Computed values

MACE-MPA-0 (machine-learned potential) gives the neutral v_Y defect (next to 2 Bi, 3 Ga and 10 Y) in Bi3Ga3Y10 (space group P-62m) (32-atom supercell, referenced to the pure elements) an energy of formation of 2.72 eV.

r2SCAN gives InPdPt2Mg4 (space group C2/m) an average volume per atom of 16.7 Å³/atom.

r2SCAN predicts that a sheet of RuTlOCl4 has a lattice parameter a of 3.665 Å, a b-axis lattice constant of 7.088 Å and a distance between the outermost atomic planes of 3.273 Å.

PET-OMat-S (machine-learned potential) predicts that the (11-20) surface of LuScO2 (space group R-3m) (6.9 Å film) has a surface energy of 0.96 J/m^2.

PBEsol gives In2V4CN (space group P-3m1) (remark: without LO-TO splitting) a highest optical phonon frequency at Γ of 702 cm-1.

r2SCAN gives the (110) surface of MgRhNiIn (space group F-43m) (6.6 Å film) a density of states within about 0.2 eV of the Fermi energy of 0.426 states/eV per atom.

r2SCAN gives a (010)-oriented surface of GaIn3PSb3 (space group Cm) (6.6-Å-thick slab) a calculated direct band gap of 0.811 eV.

r2SCAN predicts that the neutral v_In defect in InNi2PdSb (space group P3m1) (30 atoms per supercell) has a mean radial displacement of the defect's first coordination shell (positive outward) of 0.028 Å and a largest displacement magnitude among host-lattice atoms of 0.199 Å.

HSE06 predicts that GaZnAg3Mg (space group P21/m) has a density of states within about 0.4 eV of the Fermi energy of 0.217 states/eV per atom.

AM05 predicts that the neutral v_S defect (site 3 of 3) in Pb6S5Te (space group P-3m1) (36 atoms per supercell) has a calculated energy of the lowest unoccupied state relative to the highest occupied state of 0.253 eV.

MACE-MPA-0 (machine-learned potential) gives Ga2Co2Y (space group P4/nmm) an average volume per atom of 16.1 Å³/atom.

PET-OMAD-S (machine-learned potential) predicts that Mo2WTa3 (space group Cmmm) (remark: without LO-TO splitting) has a highest optical phonon frequency at Γ of 221 cm-1.